Calculated properties

Within PBEsol, Mg3RuPd2Sn3 (P-62m) is found to have a lowest optical phonon at the zone centre (negative if imaginary) of 85.94 cm⁻¹.
The (110) surface of Pb3Sn3SeTe5 (P2/m) (3.9 Å film) was studied in LDA (remark: doubtful: it includes the strain energy of another functional's geometry), where its surface energy equals 0.6 J/m².
A film, in (001) orientation, of SrCa4Au2 (about 8 Å thick (on the ordered crystal's own axes)) was studied in HSE06 (remark: doubtful: this k-mesh is coarse for a metal), where its work function equals 2.5 eV.
NbV2Mo (P4/mmm) was studied in PBEsol, where its elastic Debye temperature equals 251.1 K.
A neutral missing K atom (site 1 of 2) in dipotassium diselenide (KSe) (P-62m) (36-atom cell, K-rich) was studied in HSE06 (remark: doubtful: it includes the strain energy of another functional's geometry), where its formation energy equals 3.2 eV.
A neutral Y interstitial in YH2Cl (P6/mmm) (32-atom cell, from the pure elements) was studied in SevenNet-l3i5 (machine-learned potential), where its formation energy equals -0.4 eV.
a (100)-oriented Zn2AlNO2 surface (Cmc2_1) (4.7 Å film) was studied in TM, where its ionization energy equals 5.4 eV.
Within PBEsol, Mg6RhAg (I4/mmm) is found to have a volume of 19 Å³ per atom.
Within HISS, LaMoN2 (P4/mmm) is found to have a density of states within about 0.4 eV of the Fermi level of 0.248 states/eV per atom.
LaAu2GaSi (P4/nmm) was studied in PBEsol, where its bulk modulus equals 113 GPa.
Within HSE06, Ba3Zn2Sn4 (C2/m) is found to have a computed band gap of 0.0 eV.
Cu substituting for Ni in V2NiSi2 (C2/m) (1 in 6) was studied in SOGGA (remark: doubtful: it includes the strain energy of another functional's geometry), where its substitution energy equals 1.1 eV.
a (100)-oriented YCoSi surface (P4/nmm) (7.8 Å film) was studied in HSE06, where its work function equals 3.4 eV.
Hf4NbC2N3 (I4mm) was studied in PBEsol, where its elastic constant C33 equals 600.7 GPa, its elastic constant C44 equals 144.2 GPa, its Poisson's ratio (Hill average) equals 0.233, its longitudinal speed of sound in a polycrystal equals 6.433 km/s, its transverse speed of sound in a polycrystal equals 3.796 km/s and its elastic Debye temperature equals 554.6 K.
A neutral As-on-Ga antisite (next to 2 As and 2 P) in Ga3PAs2 (C222_1) (24-atom cell, from the pure elements) was studied in HSE06 (remark: doubtful: it includes the strain energy of another functional's geometry), where its formation energy equals 2.8 eV.
a (11-20)-oriented CaLaRh4In2 surface (P-6m2) (4.5 Å film) was studied in PBEsol, where its surface energy equals 1.2 J/m².
Within HISS, the (100) surface of UCuBi2 (P4/nmm) (6.8 Å film) (remark: not the ground state) is found to have a density of states within about 0.2 eV of the Fermi level of 0.265 states/eV per atom, a spin polarisation near the Fermi level of -0.80 % and a largest spin moment on one atom of 2.702 μB.
Al3GaO4 (C2) was studied in PBEsol, where its mean electronic relative permittivity equals 4.544 and its long-wavelength refractive index (mean over directions) equals 2.132.
a (311)-oriented L12 VIr3 surface (6.9 Å film) was studied in HSE06, where its work function equals 4.7 eV.
TiPt2Cu (P4/mmm) was studied in TM, where its density of states within about 0.2 eV of the Fermi level equals 0.376 states/eV per atom and its mean Fermi velocity equals 5.118 10⁵ m/s.
A neutral Al vacancy (site 1 of 2) in ScAl3N4 (Amm2) (64-atom cell) was studied in OFR2, where its net spin moment of the cell equals 3 μB and its largest spin moment on one atom equals 0.561 μB.
Within HSE12, gallium phosphide (GaP) (P4_2/mnm) is found to have a computed band gap of 2.1 eV. Experimentally, GaP (phase not stated) has a band gap of 2.26 eV (indirect, p-type).
Ir on the Co site in ZrCoNiSn (F-43m) (1 in 8) was studied in r²SCAN+rVV10 (remark: doubtful: a missing or small moment may come from starting with too little spin, or none), where its substitution energy equals -0.7 eV.
Within PBEsol, Nb4Ru (C2/m) is found to have a volume of 17 Å³ per atom.